Simulation summary

* BAl2As3 in P3m1: GGA-PBEsol B$_0$ 82 GPa